compound	symmetry	case	method	remark	result
methylated a-SiO₂ representing SiOCH, with surface densities of 2.8 nm⁻² for Si-CH₃ and 1.4 nm⁻² for OH	-	SnCl4 adsorbed, surface cell area 1.45 nm²	r2SCAN+rVV10	one patch of a glass that a learned potential made; the slab may have a lower form	shortest distance from the molecule's Sn to the surface's O 2.49 Å; shortest distance from the molecule's Cl to the surface's H 2.45 Å; net Bader charge on the adsorbed molecule -0.02 e
Si(100)-(2×1) slab with one OH at the same end of every dimer in a row and one H at the opposite end	-	surface O atom (bonded to H and Si, and to Hf of the adsorbate; donating an H bond to O; level with the adsorbate-free surface's top heavy atom) beside intact adsorbed HfBr4, coverage = 0.85/nm2	HSE06 ΔSCF on r2SCAN+rVV10 geometries	its lab check passed, but had no case like this	O 1s core ionization energy (relative to the vacuum level of the surface with no adsorbate, calibrated using one experimental peak) 537.23 eV
low-density non-crystalline InGaZnO₄ (mass density 5.24 g/cm³)	-	O atom (neighbours Zn at 1.92 Å (which has 3 O), Ga at 1.92 Å (4 O), Zn at 1.99 Å (4 O); 2.44 Å from the defect) at an O vacancy holding one H (charge +1; as H on metal; the missing O was bonded to 2 Ga and 1 Zn; nearest metals Ga at 1.8 Å, Ga at 2.1 Å, Zn at 2.7 Å, In at 3.6 Å and In at 3.9 Å)	LAK ΔSCF on r2SCAN geometries	not checked against measurements; a learned potential made the glass; without the cell's charged background, about 0.2 eV higher per unit of positive charge	O 1s XPS binding energy shift vs. the mean over O atoms in the defect-free film 0.22 eV
Cl-terminated (-111) surface of monoclinic HfO₂ with 9.2 Cl atoms per nm²	-	reaction Hf* + 4 Cl* + 4 Hacac(g) → Hf vacancy + Hf(acac)4(g) + 4 HCl(g) at a top Hf atom (originally bonded to 4 O and 3 Cl), 1.31 nm² supercell	HSE06-D3(BJ)//r2SCAN+rVV10	r2SCAN+rVV10 missed its lab check on which materials etch; includes the strain of a crowded layer; may include a rearrangement of the surface	overall reaction energy, normalized per atom removed 1.44 eV
gas-phase dissociation Ti(OtBu)2 → Ti(OtBu) + OtBu	-	-	PBE0-D3(BJ)//ωB97X-D3(BJ)	not checked against measurements; a ground state's spin is unsure	bond dissociation energy at 0 K 5.08 eV
ordered Hf₀.₅Zr₀.₅O₂	Pc	O vacancy defect (VO), polar orthorhombic phase, Hf and Zr in alternate (001) planes, charge -1, spin 1/2, on the O site with 2 Hf and 2 Zr at a mean 2.19 Å, about C1 symmetry, nucleus: O with 2 Hf at 2.11 to 2.23 Å and 2 Zr at 2.15 to 2.25 Å, 2.15 Å from the atom with the most spin	r2SCAN on HSE06 geometries	in a test radical the isotropic part was over 25% off the all-electron value	¹⁷O Fermi contact term -5.91 MHz; anisotropic ¹⁷O hyperfine coupling constant b (A∥ = a + 2b) -2.30 MHz
gaseous Mg(NHMe)2	-	name: bis(methylamido)magnesium	binary-encounter-Bethe (BEB) theory on Hartree-Fock orbitals with an ωB97M-V threshold	not checked against measurements	total EI cross section (8 eV) 0.00776 Å²; total EI cross section (10 eV) 0.834 Å²; total EI cross section (12 eV) 1.63 Å²; total EI cross section (15 eV) 3.09 Å²; total EI cross section (20 eV) 6.17 Å²; total EI cross section (30 eV) 10.3 Å²
Co/Si-terminated CoSi(100) with adsorbed CoH(PF₃)₄	-	-	rev-vdW-DF2	-	ZPE change on adsorption -0.07 eV; net atoms-in-molecules (AIM) charge of the adsorbate -0.30 e; work function shift on adsorption at 1 adsorbate per 1.56 nm² 0.07 eV; maximum harmonic vibrational wavenumber of the adsorbate 1097 cm^-1